First-principles data

monoclinic HfO<sub>2</sub>, In<sub>Hf</sub>–Li<sub>i</sub> center, charge -1, spin 1/2, about C1 symmetry, nucleus: Hf with 7 O at 2.07 to 2.24 Å and 1 Li at 2.53 Å, with the most spin by DD-PBE0 on HSE06 geometries (remark: hardly checked against measurements for such a metal; this charge is never the stable one; the orbital term is left out, and may be large; the isotropic part lacks core polarization) → isotropic ¹⁷⁷Hf hyperfine coupling a -25.4 MHz, axial ¹⁷⁷Hf hyperfine coupling b (A∥ = a + 2b) 7.93 MHz